compound & symmetry & functional & calculated energy band gap [eV] \\
\hline
Sr₂La₂MgTi₃O₁₂ & P1 & HSE06 hybrid DFT & 3.66 \\